Computed values

At the HSE06-D3(BJ)//r²SCAN+rVV10 level, the etch step (*Si)Si(OH)3 + HF(g) → *SiH + SiF(OH)3(g) (HF breaking the last Si-Si back bond; once the site has reacted with 2 H2O) on Si(110), with one H on each top Si atom (1.25 nm² cell) (remark: r2SCAN+rVV10 missed its lab check on barriers) shows an activation barrier relative to the adsorbed reactants of 1.69 eV and a transition state energy ETS referenced to the free reactants of 1.23 eV. According to r2SCAN, O vacancy with 2 added H atoms near the amorphous Hf₀.₅Zr₀.₅O₂/amorphous SiO₂ interface (1.2 Å deep in a-Hf₀.₅Zr₀.₅O₂, measured from interface 1) (remark: one site in one model; a nearby site is lower; a lower state of another sort isn't counted; a lower structure may be missing; not checked against measurements) has a passivation reaction energy referenced to H₂ molecules, with the Fermi level at mid-gap of amorphous Hf₀.₅Zr₀.₅O₂ (negative = exothermic) of -0.50 eV. At the B3LYP-D4/C-PCM level, the first intermediate in the aqueous cleavage of the Ge-Ge bond of Ge(GeH3)2(OH)-GeH3 (a cluster model of germanium) by HF with H3O⁺ (3 further explicit waters, etchant at 1 mol/L, its parts already together, associative path; at this point: adduct) shows a Ge-Ge bond distance (bond to the leaving group) of 2.444 angstrom, a new Ge–F bond length of 1.945 angstrom and an angle of the new bond relative to the bond to the leaving group of 97 deg. At the HSE06 level, Pt substitutional at the S site of freestanding single-layer 1T-HfS₂ (remark: such sites, shapes and spins missed their lab check) shows a M_tot (spin only, q = +2) of 0.0 μB, a distance from Pt to the nearest S atom, charge state q = +2 of 2.40 angstrom, a Bader charge of the Pt atom in charge state +2 of -0.39 e, a M_tot (spin only, q = 0) of 0.0 μB, a distance from Pt to the nearest Hf atom, charge state q = 0 of 2.64 angstrom and a Bader charge of the Pt atom in charge state 0 of -0.97 e. At the optB88-vdW//rev-vdW-DF2 level, (CH₃)₂NNH₂* → CH₃N(CH₂)NH₂* + H* on Mo(110) already carrying 10.7 × 10¹⁴ O adatoms/cm² (1.12 nm² surface supercell) (remark: the same calculation in rev-vdW-DF2 missed its lab check on clean surfaces' barriers; the layer rearranges into a higher form than its reference, and a lower one may exist; the layer has a lower arrangement that the search missed; the barrier may be too high, as the path starts above the reactants' lowest state) shows an activation barrier relative to the adsorbed reactant of 1.67 eV. According to ωB97X-D3(BJ), the gas-phase abstraction Ir(EtCp)(CO)2 + NH₂ → Ir(cyclo[C(CH₂CH₂)CHCHCHCH])(CO)₂ + NH₃ has a ΔSr(T = 298 K, P = 1 bar) of 5.9 J/(mol K) and a ZPE correction to ΔH_rxn of 0.2 kJ/mol. At the G0W0@ωB97X-D3(BJ)//ωB97X-D3(BJ) level, gaseous Ge(hmds)(OH) (name: (bis(trimethylsilyl)amido)(hydroxo)germanium) shows a negative of the energy of occupied level 1 relative to vacuum, counted from the highest, degenerate levels grouped of 9.0 eV, a negative of the energy of occupied level 2 relative to vacuum, counted from the highest, degenerate levels grouped of 9.3 eV, a negative of the energy of occupied level 3 relative to vacuum, counted from the highest, degenerate levels grouped of 10.5 eV, a negative of the energy of occupied level 4 relative to vacuum, counted from the highest, degenerate levels grouped of 10.7 eV, a negative of the energy of occupied level 5 relative to vacuum, counted from the highest, degenerate levels grouped of 11.4 eV and a negative of the energy of occupied level 6 relative to vacuum, counted from the highest, degenerate levels grouped of 11.7 eV. According to r²SCAN ΔSCF on r²SCAN+rVV10 geometries, a C atom (bonded to H and 2 C, and to Cu of the surface; one of 5 alike) of intact adsorbed aniline on adsorbate-free Cu(100) (surface coverage 0.99 nm⁻²) (remark: its lab check passed, but had no case like this) has a C 1s BE (vs. EF, one-point calibration to experiment) of 284.75 eV. According to RPBE//r²SCAN+rVV10, the reaction CH3* + H* → CH4(g) (recombinative desorption) at two top atoms that face each other across a trough (Ge-CH3 and Sn-H) on otherwise H-passivated Ge(110) surface (surface cell area 1.36 nm²) (remark: not checked against measurements) has a ΔE_rxn (separated products) of 0.10 eV, a ΔEr to the adsorbed product state, prior to desorption of 0.21 eV and an E_des (product) of -0.11 eV. According to RPBE//r²SCAN+rVV10, the reaction N-H* + N-Al(NH2)2* → (N)2Al(NH2)* + NH3 (condensation; following N-H* + AlMe3 → N-AlMe2* + CH4 and then N-AlMe2* + NH3 → N-AlMe(NH2)* + CH4 and then N-AlMe(NH2)* + NH3 → N-Al(NH2)2* + CH4; the grafted Al is bonded to one N and one NH2 of the surface) on AlN(101̄0) slab whose top Al atoms each carry one NH₂ and whose top N atoms each carry one H (0.93 nm² surface cell) (remark: not checked against measurements; may be largely strain) has a reaction energy to the separated products of 1.73 eV, an energy change to the adsorbed products, before desorption of 0.26 eV and an energy cost of releasing the product molecule from the surface into the gas phase of 1.47 eV. According to r²SCAN-D4/SMD//B3LYP-D4 with no outer waters, the aqueous conversion of [Cu(C3H4N2)2(OH)(H2O)2]⁺ (square pyramidal, doublet, ligand bound by 2 ring N, protonated at ring N ×2) to [Cu(C3H3N2)(C3H4N2)(H2O)3]⁺ (square pyramidal, doublet, ligand bound by 2 ring N, protonated at ring N) (balanced by liquid water; ligand, in any protonation state: pyrazole) (remark: not checked against measurements) has a standard Gibbs free energy change at 25 °C of 7.8 kJ/mol. At the PBEsol on r²SCAN+rVV10 geometries level, a free-standing (001) slab of monoclinic (P21/c) ZrO₂ with 6 cation layers (2x1 cell, bare film, Y-doped at 1 Zr sites with 1 interstitial H, cell area 54 Å², dopants in the 2nd cation layer) (remark: not checked against measurements) shows an E_sol (bixbyite Y₂O₃ and H₂O consumed, monoclinic ZrO₂ released) of -0.686 eV per Y and an E_vac offset change vs. undoped film (dopant-side face − far face) of -0.28 eV. According to r²SCAN+rVV10, clean CoSi₂(111) (Si-Co-Si trilayer at the surface) after uptake of 3.6 I/nm² (surface unit cell of 1.10 nm²) has an initial-state mean Bader charge of the surface silicon atoms that go on to bond 1 added I of 0.41 e, a mean net atomic charge (Bader) after modification, surface Si with 1 added I neighbours of 0.59 e, an avg. Si-Co back bond length, surface before modification, intact bonds, surface Si with 1 added I of 2.264 angstrom and a post-modification average Si–Co back-bond distance (unbroken bonds) at surface Si sites with 1 added I of 2.263 angstrom. At the r²SCAN on HSE06 geometries level, the Ca–Cl complex (Ca(Zr)–Cl(O)) in m-ZrO₂ (charge 0, spin 1/2, on the O site with 3 Zr at a mean 2.09 Å, about C1 symmetry, nucleus: Zr with 6 O at 2.06 to 2.19 Å and 1 Cl at 2.48 Å, 4.42 Å from the atom with the most spin) (remark: this charge is never the stable one; the isotropic part lacks core polarization; in a test radical the isotropic part was over 25% off the all-electron value) shows an axial hyperfine parameter b of ⁹¹Zr (defined by A∥ = a + 2b) of -0.74 MHz. According to LAK on r²SCAN geometries, a Zn atom (bonded to 4 O; 3.18 Å from the defect) at interstitial H (charge +1; as a hydroxyl; nearest metals Ga at 2.4 Å, Zn at 2.6 Å, Zn at 2.9 Å, Ga at 3.2 Å and Zn at 3.2 Å) in amorphous gallium zinc oxide with an atomic Ga:Zn ratio of 1:1 (remark: such values missed their lab check; a learned potential made the glass; includes a lasting rearrangement of the glass) has a ⁶⁷Zn NMR quadrupolar coupling parameter C_Q of 41.7 MHz. According to binary-encounter-Bethe (BEB) theory on G0W0 levels//ωB97X-D3(BJ), gaseous SiHFCl2 (name: dichlorofluorosilane) (remark: not checked against measurements) has a total ionization cross section at an incident electron energy of 200 eV of 8.05 Å², a total ionization cross section at an incident electron energy of 500 eV of 4.76 Å² and a total ionization cross section at an incident electron energy of 1000 eV of 2.89 Å². According to PBEsol, the (112) surface of Ni (Fm-3m) (unreconstructed, vicinal to (111)) (remark: not checked against measurements) has a surface energy per unit area of 2.66 J/m². As measured, Ni (Fm-3m) has a mean surface energy of 2.28 J/m² (crystal-vapor). At the r²SCAN+rVV10 level, the reaction Zn-O + NH3 → Zn-NH2 + H-O of one molecule with one Zn-O bond in amorphous Zn2SiO4 (at one 2.07 Å bond picked as typical, with the attacked Zn bonded to 4 O, and the leaving O to 1 Si and 3 Zn at angles of 98°, 113° and 121° to the bond) (remark: a learned potential made the glass) shows a computed supercell bandgap at the Γ point prior to insertion of the molecule of 2.72 eV, a computed supercell band gap at Γ with the unreacted molecule nearby of 2.71 eV, a computed Γ-point band gap of the cell at the transition state of 2.42 eV and a computed Γ-point band gap of the product supercell of 2.30 eV. According to r²SCAN ΔSCF on r²SCAN+rVV10 geometries, an N atom (bonded to N, and to 3 W of the surface) of intact adsorbed N2O on adsorbate-free W(110) (surface coverage 0.88 nm⁻²) (remark: its lab check passed, but had no case like this; at best metastable, as a reacted form is lower) has a N 1s BE (vs. EF, one-point calibration to experiment) of 397.82 eV. According to r²SCAN on HSE06 geometries, Cr on Si's site in 3C-SiC (F-43m) (3C polytype, charge 0, spin 1, about Td symmetry) has a total carbon spin population of -0.21 electrons, a total chromium spin population of 2.07 electrons and a total silicon spin population of 0.14 electrons. At the PBEsol on r²SCAN geometries level, amorphous HfO₂ with one added K atom (εF = Eg/2, referenced to the VBM) (remark: not checked against measurements; a learned potential made the glass; this method may prefer other sites) shows a ground-state charge state of 1 e. According to rev-vdW-DF2 with HSE06 band edges, a Cd-on-Ta substitution (Cd(Ta)) in Aurivillius-phase SrBi₂Ta₂O₉ (#36) (atoms exchanged with reservoirs of the pure elements) (remark: not checked against measurements) has a defect formation energy with EF halfway between the VBM and CBM of 9.11 eV and a stable charge state q at midgap EF of -3 e. At the HSE06 level, a Ni-on-Sn substitution (Ni(Sn)) in rutile SnO₂ (charge +1, spin 1/2, about C2v symmetry, nucleus: Sn with 6 O at 2.05 to 2.11 Å, 4.13 Å from the atom with the most spin, mean of 4 alike) (remark: the isotropic part lacks core polarization) shows a smallest-magnitude principal value of the ¹¹⁹Sn hyperfine tensor of 9.72 MHz, an intermediate-magnitude principal component of the tin-119 hyperfine interaction of 10.7 MHz and a largest-magnitude principal value of the ¹¹⁹Sn hyperfine tensor of 10.9 MHz. According to r2SCAN, La on Hf's site next to Ta on Hf's site in HfZrO4 (Pc) (polar orthorhombic phase, Hf and Zr in alternate (001) planes, charge 0) (remark: such values missed their lab check) has an O 1s XPS binding energy shift from the pristine host (initial-state approximation, one atom 1.0 Å away from the defect center) of 0.48 eV, an O 1s XPS binding energy shift from the pristine host (initial-state approximation, one atom 2.2 Å away from the defect center) of -0.19 eV, an initial-state O 1s core-level shift (CLS, binding-energy scale) from the perfect lattice for one atom in the shell 2.5 Å from the defect center, ranked 3rd of the shell's 3 site classes by decreasing value of -0.30 eV, an initial-state O 1s core-level binding energy shift relative to the pristine crystal for an atom 2.5 Å from the defect center (2nd highest value among 3 inequivalent site types at that distance) of 0.29 eV, an O 1s binding energy shift from the defect-free crystal in the initial-state approximation, for one atom 2.5 Å from the defect centre (highest value of 3 site types at this distance) of 0.35 eV and an O 1s XPS binding energy shift from the pristine host (initial-state approximation, one atom 2.6 Å away from the defect center) of 0.04 eV. At the r²SCAN+rVV10 level, the reaction Y* + 3 Hdmae(g) → Y vacancy holding 3 H + Y(dmae)3(g) (dmae = 2-dimethylaminoethoxide) at a top Y atom (originally bonded to 5 O) on adsorbate-free Y₂O₃(111) (bixbyite) (surface unit cell of 1.94 nm²) (remark: this method missed its lab check on which materials etch) shows an overall energy of reaction per atom etched of -0.36 eV. According to r2SCAN, the F–N complex (F(S)–N(S)) in 2H-MoS₂ (#194) (2H polytype, at the measured lattice, charge -1, Cs symmetry, local vibrational mode: the 5th highest of 5, in a phonon gap) (remark: its lab check passed, but had no case like this) has a vibrational frequency in the harmonic approximation of 255 cm⁻¹. According to r²SCAN-D4/SMD//B3LYP-D4, the aqueous reaction H2O2 + AlCl2(NH2)(H2O) → AlCl2(ONH2)(H2O) + H2O (undissociated molecules at 1 mol/L in pure water, no explicit solvent) (remark: checked against only a few measurements) has a ΔrG(25 °C) of -90.4 kJ/mol. At the transition-state theory on rev-vdW-DF2//r²SCAN+rVV10 level, the etch step (*N)SiF3 + HF(g) → *NH + SiF4(g) (HF breaking the last Si-N back bond, with a neighbouring group of the surface as the proton's relay; once the site has reacted with 2 HF) on amorphous Si₃N₄ surface terminated with 4.3 NH₂ and 4.3 NH per nm² (Si site, reactant r(Si-F) = 1.58, 1.58, 1.58 Å and r(Si-N) = 1.67 Å, rupture of the 1.67 Å bond, A_cell = 1.16 nm²) (remark: r2SCAN+rVV10 missed its lab check on barriers; a higher saddle may lie on the way; its edge-sharing tetrahedra may be unusually reactive; one patch of a glass that a learned potential made; one site of one small amorphous model; the surface is metastable, as it has a lower form) shows a base-10 logarithm of the reaction rate in s⁻¹ per unoccupied site, starting from the gaseous reactant at 1 Torr and 250 °C of -11.8, a base-10 logarithm of the reaction rate in s⁻¹ per unoccupied site, starting from the gaseous reactant at 1 Torr and 600 °C of -6.0, a log10(k/s⁻¹) at 25 °C, from an intermediate of -25.8, a log10(k/s⁻¹) at 250 °C, from an intermediate of -9.1 and a log10(k/s⁻¹) at 600 °C, from an intermediate of -0.2. At the LDA level, polar o-ZrO₂ with 12.5% of the cations replaced by Al and 3.12% of the O sites left vacant as compensation ((111) layer biaxially strained by +2%, one Zr₂₈Al₄O₆₂ quasirandom cell, no configurational averaging) (remark: not checked against measurements; the polar phase is strongly distorted) shows a computed VBM–CBM gap (counting any defect levels) of 3.76 eV. At the ωB97M-V/SMD//B3LYP-D4 level, the aqueous oxidation of the Ge-H bond of GeH2(GeH3)-H (a cluster model of germanium) by peracetic acid with HF (3 further explicit waters, etchant at 1 mol/L, its parts already together, one-step oxidation) (remark: this method missed its lab check; probably too high, as this functional overestimates saddles with a long O-O bond) shows a Gibbs energy barrier at 25 °C measured from the free reactants (Ge-H and O-O bond scission, Ge-O and H-O bond formation, transfer of 2 H) of 131.2 kJ/mol. At the RPBE level, the dangling orbital on indium coordinated by two P and one O in the vicinity of the interface that Al₂O₃ forms with the In-terminated (001) surface of InP (0.4 Å into the InP from interface 2, the lower cation-terminated (001) face of InP against Al2O3, total charge 0, reaction: In• + HCl → In-Cl + H) (remark: one path at one site in one model; may include a change elsewhere in the stack; not checked against measurements) shows a reaction energy for infinitely separated reactants and products of 1.47 eV. According to HSE06, a Sc-on-Zn substitution (Sc(Zn)) in cubic ZnTe (total spin moment of 0 μB in the +1 charge state and 1 μB in the 0 charge state) has a (+1/0) CTL above the VBM of 1.69 eV and a donor ionization energy (+1/0) of 0.56 eV.